Task: estimate the a mean-field microkinetic model on r2SCAN+rVV10//rev-vdW-DF2 (worse than guessing on published processes) result for ABC-type thermal ALD of Rh on Rh(111) with Rh(acac)(cod) (A), O₃ (B) and H₂ (C) (doses: 10 Pa for 2 s then 100 Pa for 10 s then 100 Pa for 10 s, with 5 s purges, acac: acetylacetonate, cod: 1,5-cyclooctadiene) (remark: this model missed its lab check; the model has no sink for the precursor's carbon, so any that stays limits growth; the slab's lower magnetic state isn't used; self-limited growth).
Answer: net per-cycle Rh growth at 200 °C 1.5 atoms/nm², net per-cycle Rh growth at 300 °C 1.7 atoms/nm² and net per-cycle Rh growth at 400 °C 1.7 atoms/nm²

Task: estimate the a mean-field microkinetic model on RPBE//rev-vdW-DF2 (worse than guessing on published processes) result for thermal ALD growth of RhSi on silicon-terminated RhSi(011) (MnP structure type, b < a < c) from rhodium acetylacetonate, Rh(acac)3, followed by SiH₂Cl₂ (doses: 10 Pa for 2 s then 100 Pa for 10 s, with 5 s purges, acac: acetylacetonate) (remark: this model missed its lab check; growth from the precursor alone may be false; the model has no sink for the precursor's carbon, so any that stays limits growth; some by-products' volatility is assumed; no growth of RhSi; that may be false, as this functional puts deposition too far uphill).
Answer: net per-cycle Rh growth at 400 °C 0.00 atoms/nm² and net per-cycle Si growth at 400 °C 0.00 atoms/nm²